Computed values

Crystal & Symmetry & Case & Theory & Remark & Result \\
\hline
Au2TiAl & P4/mmm & - & HISS & - & volume 16.6 Å3/atom \\
CsIF2 & P63/mmc & - & WC & - & calculated E$_g$^dir 2.550 eV \\
WV$_2$ & P$\bar{3}$m1, #164 & - & DFT-HSE06 & - & calculated electronic band gap 0.00 eV \\
Cu$_2$Ti & Fd$\bar{3}$m, #227 & - & SOGGA11 & - & formation energy from the elements -0.03 eV per atom \\
Cu$_2$AgSbTe$_4$ & I$\bar{4}$2m, #121 & (110)-plane biaxial strain: +1.5%, cell clamped out of plane & PBEsol+D3 & - & density of states within about 0.2 eV of the Fermi energy 0.326 states/eV per atom \\
SrCa2Cd & P4mm & - & DFT-r2SCAN & doubtful & average band velocity magnitude at E$_F$ 3.758 10⁵ m/s \\
PdMoTi & P4/nmm, #129 & with the lattice vectors of VMoPd & DFT-PBEsol & without LO-TO splitting & highest Γ-point phonon frequency 305 1/cm \\
CoIrMnGe & F$\bar{4}$3m, #216 & - & DFT-PBEsol & - & volume 12.7 Å3/atom \\